First-principles data

Crystal & Space group & Case & Functional & Mean outward relaxation of the nearest neighbours around the defect [Å] & Maximum displacement of a host atom from its unrelaxed position [Å] \\
\hline
cristobalite-type BPO$_{4}$ & I$\bar{4}$, no. 82 & neutral vacant P site (Va$_{\mathrm{P}}$), 30-atom supercell & DFT-PBEsol & -0.103 & 0.311 \\